First-principles data

regular Si-Si bond near the SiO$_2$/Si$_{0.75}$Ge$_{0.25}$(001) interface with Si$_{0.75}$Ge$_{0.25}$ strained to Si, 1.5 Å into the Si0.75Ge0.25 from interface 1 / HISS (remark: one site in one model; shallow levels aren't counted) / charge state stable throughout the band gap of Si$_{0.75}$Ge$_{0.25}$: 0.00 e